formula	symmetry	system	functional	remark	result
GeNTa₃	Cmcm	point defect As_Ge, 1-in-6 replacement	r2SCAN meta-GGA	-	DOS within ~0.4 eV of EF 0.418 states/eV per atom
NiSiTa	R3̄m	point defect Zn_Si, 1-in-8 replacement	DFT (PBEsol)	-	DOS within ~0.4 eV of EF 0.580 states/eV per atom
InNb₂Ru₃	P4/mmm	-	HSE06 hybrid DFT	-	DOS within ~0.4 eV of EF 0.675 states/eV per atom
Ca₈Cu₃Ni	Pm	-	r2SCAN meta-GGA	-	DOS within ~0.4 eV of EF 0.724 states/eV per atom; alloy formation enthalpy from the Pnma parent compounds Ca₂Ni and Ca₂Cu 0.402 meV per atom
tungsten hemiboride	I4/mcm	point defect Pb_W, Pb doping level: 6.25%	DFT (PBEsol)	-	DOS within ~0.4 eV of EF 0.507 states/eV per atom
FeGaMnMo	F4̄3m	-	r2SCAN+rVV10	-	DOS within ~0.4 eV of EF 0.373 states/eV per atom
Pd₅Sn₂	C2/c	point defect In_Sn, 1-in-8 replacement	DFT (PBEsol)	-	DOS within ~0.4 eV of EF 0.392 states/eV per atom
Mg2LaAg	F-43m	Al substituting for Mg (next to 4 Ag and 4 Mg), 1 in 16	DFT (PBEsol)	-	DOS within ~0.4 eV of EF 0.513 states/eV per atom
CoGe₂Hf	P4/nmm	point defect Sc_Hf, 1-in-8 replacement	DFT (PBEsol)	-	DOS within ~0.4 eV of EF 0.537 states/eV per atom
HfZr	P-6m2	neutral Zr vacancy, under +3% of biaxial strain in the (0001) plane, 36-atom cell	TPSS	-	DOS within ~0.4 eV of EF 0.976 states/eV per atom
alpha-molybdenum diboride	P6/mmm	-	mBEEF	-	DOS within ~0.4 eV of EF 0.475 states/eV per atom
Ag₂₀CuPd₁₅	Cm	-	DFT (PBEsol)	-	DOS within ~0.4 eV of EF 0.452 states/eV per atom
BiTi₆Zn	Pm3̄	point defect Mg_Bi, 1-in-4 replacement	HSE06 hybrid DFT	doubtful: the average over energy may be far from the value at the Fermi level itself, and can even change the other way	DOS within ~0.4 eV of EF 0.977 states/eV per atom
AlB2-type zirconium boride	-	point defect W_Zr, 1-in-8 replacement	r2SCAN meta-GGA	-	DOS within ~0.4 eV of EF 0.168 states/eV per atom
PtS₂Te₃Y₆	C2/m	point defect Br_S, 1-in-8 replacement	HSEsol	-	DOS within ~0.4 eV of EF 0.324 states/eV per atom
Ca₂Ge₂Pt	C2/m	point defect V_Ca× (8-fold site), periodic cell with 30 atoms	HSE06 hybrid DFT	-	DOS within ~0.4 eV of EF 0.370 states/eV per atom
Hf₂Te₆Ti	-	point defect V_Hf× in a sheet, periodic cell with 27 atoms	DFT (PBEsol)	doubtful	DOS within ~0.4 eV of EF 0.450 states/eV per atom
La4Co2SiGe3	Cm	-	DFT (PBEsol)	-	DOS within ~0.4 eV of EF 0.836 states/eV per atom; alloy formation enthalpy from the C2/m parent compounds La₂CoGe₂ and La₂CoSi₂ -8.340 meV per atom
BiPd₄Se	C2/m	point defect Pt_Pd (next to 1 Bi, 7 Pd and 3 Se), 1-in-16 replacement	DFT-LDA	-	DOS within ~0.4 eV of EF 0.512 states/eV per atom
AlCuNbNi	I4̄m2	-	HSE06 hybrid DFT	-	DOS within ~0.4 eV of EF 0.378 states/eV per atom
MnFeNiGa	F-43m	Al substituting for Ga, 1 in 8	DFT (PBEsol)	-	DOS within ~0.4 eV of EF 0.740 states/eV per atom; spin polarization near EF 55.26 %; total magnetic moment per cell 32.05 Bohr magnetons; largest single-site spin moment (m_max) 2.779 Bohr magnetons
Ca2RhAl3	R-3m	neutral Rh vacancy, 24-atom cell	HSE06 hybrid DFT	-	DOS within ~0.4 eV of EF 0.404 states/eV per atom
copper monoxide	P4₂/mmc	point defect F_O, F doping level: 25%	DFT-LDA	-	DOS within ~0.4 eV of EF 0.668 states/eV per atom
Ag₅SbZn	P4/mmm	point defect In_Zn, In doping level: 25%	HSE06 hybrid DFT	doubtful	DOS within ~0.4 eV of EF 0.304 states/eV per atom
Ga₂SrYZn₂	P3̄m1	-	OFR2	-	DOS within ~0.4 eV of EF 0.373 states/eV per atom
V2NbTa2C5	R3m	neutral Nb-on-Ta antisite (site 2 of 2), 40-atom cell	SCAN+rVV10	-	DOS within ~0.4 eV of EF 0.429 states/eV per atom
S₈Sn₃Ta	C2/m	-	DFT-LDA	-	DOS within ~0.4 eV of EF 0.188 states/eV per atom
Ga₂LaNi₄Y	P6̄m2	point defect Cu_Ni (next to 3 Ga, 1 La, 3 Ni and 3 Y), 1-in-16 replacement	r2SCAN+rVV10	-	DOS within ~0.4 eV of EF 0.597 states/eV per atom
BaGe₂Sn₂	I4/mmm	point defect Ge_Sn×, periodic cell with 25 atoms	rev-vdW-DF2	-	DOS within ~0.4 eV of EF 0.378 states/eV per atom
Al₂Hf₂Ni₃Pd	P4̄m2	point defect Fe_Ni (site 2 of 3), 1-in-12 replacement	DFT (PBEsol)	-	DOS within ~0.4 eV of EF 0.633 states/eV per atom
CoPdAs6	C2/m	neutral O interstitial, 32-atom cell	r2SCAN meta-GGA	doubtful	DOS within ~0.4 eV of EF 0.361 states/eV per atom
Lu₄Sc₂SiZn₅	Cm	-	vdW-DF-cx	-	DOS within ~0.4 eV of EF 0.691 states/eV per atom